DFT results

Formula & Space group & Functional & Mean interband ε2 from 800 to 2500 nm \\
\hline
Zr3NiPdAuAl3 & P-6, #174 & r²SCAN & 43 \\